Relaxed structures from a DFT study of the aqueous cleavage of the W-N bond of WO2(OH)-NHWO2OH (a cluster model of the oxidised surface of a nitride of W) by HCl; 3 further explicit waters, its parts already together

They can include metastable forms and fragments. Learned potentials proposed many of the starting structures.

The reactants' complex (1 Cl, 10 H, 1 N, 9 O and 2 W atoms, singlet), relaxed in B3LYP-D4 in a continuum of water:
23
pbc="F F F"
O 2.866 0.464 1.643
W 1.297 0.785 1.036
O 1.714 1.276 -0.737
O 1.111 2.543 1.738
N 1.299 -1.312 0.073
W -0.374 -2.224 -0.673
O 0.069 -3.811 -1.172
O -0.867 -1.346 -2.077
O -1.682 -2.396 0.623
Cl -2.918 -0.087 2.011
O 0.254 -0.102 2.344
O -0.767 1.066 0.177
O -0.371 1.355 -2.454
H 0.288 3.03 1.554
H 2.012 -1.261 -0.667
H -2.216 -1.623 1.004
H 1.689 -1.935 0.795
H -0.727 -0.2 2.323
H -0.607 1.937 -3.191
H -1.606 0.784 0.618
H -0.918 1.274 -0.774
H -0.613 0.443 -2.71
H 1.066 1.34 -1.485

The products' complex (1 Cl, 10 H, 1 N, 9 O and 2 W atoms, singlet), relaxed in B3LYP-D4 in a continuum of water:
23
pbc="F F F"
O 3.468 0.192 1.027
W 1.783 -0.135 0.767
O 0.769 1.228 1.247
O 1.708 -0.026 -1.121
N 1.739 -0.695 2.97
W -1.751 -1.401 -1.682
O -0.748 -2.717 -1.118
O -2.494 -0.637 -0.282
O -0.701 -0.218 -2.454
Cl -3.368 -2.172 -3.148
O 1.156 -1.959 0.773
O -1.149 2.472 -1.971
O -1.609 1.722 0.414
H 0.862 -0.066 -1.631
H 2.086 0.06 3.569
H 2.312 -1.522 3.164
H 0.788 -0.914 3.281
H -1.428 2.123 -0.526
H 0.547 -2.249 0.055
H -0.93 1.572 -2.308
H -0.334 2.991 -2.062
H -0.686 1.532 0.81
H -2.02 0.818 0.226

An intermediate (1 Cl, 10 H, 1 N, 9 O and 2 W atoms, singlet), relaxed in B3LYP-D4 in a continuum of water:
23
pbc="F F F"
O 0.371 -2.778 -2.372
W 0.526 -1.389 -1.358
O 0.576 0.049 -2.335
O 2.324 -1.615 -0.823
N 0.198 -1.265 0.784
W 1.006 0.446 1.934
O 0.558 -0.339 3.41
O 2.592 -0.044 1.391
O -0.321 1.422 0.979
Cl 1.757 2.517 2.899
O -1.598 -1.349 -1.176
O 0.217 2.58 -1.295
O -2.727 0.51 0.114
H 2.697 -1.017 -0.133
H -0.793 -1.337 1.032
H -0.09 1.911 0.121
H 0.641 -2.096 1.193
H -2.07 -1.516 -2.009
H -2.097 -0.592 -0.669
H 1.045 3.085 -1.282
H 0.424 1.756 -1.791
H -1.941 0.899 0.57
H -3.297 0.162 0.818

An intermediate (1 Cl, 10 H, 1 N, 9 O and 2 W atoms, singlet), relaxed in B3LYP-D4 in a continuum of water:
23
pbc="F F F"
O -1.144 -2.754 -1.704
W -0.164 -1.463 -1.078
O 0.034 -0.346 -2.407
O 1.589 -2.259 -1.143
N 0.965 0.009 0.402
W 0.992 2.103 0.584
O 1.644 2.174 2.179
O 2.363 2.341 -0.435
O -1.065 1.508 1.274
Cl -0.005 4.283 0.627
O -1.638 -0.587 -0.09
O -0.199 2.112 -1.403
O -0.127 -2.606 0.997
H 1.816 -3.068 -0.659
H 0.719 -0.364 1.324
H -1.767 2.178 1.287
H 1.945 -0.258 0.264
H -2.449 -1.101 0.043
H -1.425 0.699 0.78
H -1.156 2.268 -1.34
H -0.099 1.271 -1.919
H 0.156 -3.535 0.967
H -0.987 -2.608 1.449

The products' complex (1 Cl, 10 H, 1 N, 9 O and 2 W atoms, singlet), relaxed in B3LYP-D4 in a continuum of water:
23
pbc="F F F"
O 3.621 0.21 0.231
W 1.946 0.302 -0.101
O 1.192 1.366 1.228
O 1.827 1.606 -1.435
N 1.262 -1.266 1.347
W -2.193 -1.057 -0.557
O -0.969 -1.912 -1.479
O -1.797 -1.206 1.15
O -2.124 0.639 -0.986
Cl -4.294 -1.925 -1
O 1.561 -1.119 -1.271
O -0.43 2.018 -2.646
O -1.05 1.086 2.466
H 0.96 1.788 -1.939
H 1.53 -1.044 2.311
H 1.645 -2.188 1.119
H 0.234 -1.352 1.334
H 0.312 1.267 1.734
H 0.637 -1.48 -1.388
H -1.083 1.519 -2.099
H -0.446 1.59 -3.516
H -0.931 0.907 3.412
H -1.41 0.251 2.084

The products' complex (1 Cl, 10 H, 1 N, 9 O and 2 W atoms, singlet), relaxed in B3LYP-D4 in a continuum of water:
23
pbc="F F F"
O 1.97 0.241 0.268
W 1.078 1.377 1.606
O 1.865 2.391 2.773
O 0.713 2.625 0.226
N 1.796 -0.356 2.887
W -1.85 0.147 -1.625
O -1.847 -0.499 0.159
O -3.543 0.305 -1.949
O -1.307 1.778 -1.382
Cl -1.233 0.022 -3.984
O -0.532 0.933 2.121
O 0.274 -0.699 -1.557
O -2.152 -2.13 -1.958
H 0.016 2.38 -0.436
H 2.818 -0.438 2.923
H 1.433 -1.26 2.568
H 1.48 -0.233 3.854
H -1.372 -2.691 -1.809
H -1.363 -0.006 0.866
H 0.897 -0.354 -0.853
H 0.768 -0.679 -2.392
H 2.625 -0.435 0.497
H -2.533 -2.42 -2.804

The reactants' complex (1 Cl, 10 H, 1 N, 9 O and 2 W atoms, singlet), relaxed in B3LYP-D4 in a continuum of water:
23
pbc="F F F"
O 0.259 2.226 -2.35
W -0.044 0.561 -1.994
O 1.385 -0.273 -2.486
O -1.266 0.064 -3.379
N 0.744 0.904 0.084
W 1.824 -0.561 1.153
O 3.304 -0.146 0.378
O 1.418 -2.127 0.539
O -0.779 -1.357 -1.049
Cl -2.874 -0.875 1.144
O -1.947 1.241 -0.917
O 2.375 -0.664 2.97
O -0.101 -0.341 2.327
H -2.029 0.641 -3.552
H 1.385 1.695 -0.052
H -1.505 -1.326 -0.371
H -0.025 1.271 0.653
H -1.937 2.146 -0.563
H -0.081 -0.729 3.217
H 3.324 -0.578 3.166
H -2.354 0.666 -0.216
H -0.07 -1.902 -0.646
H -1.005 -0.534 1.945
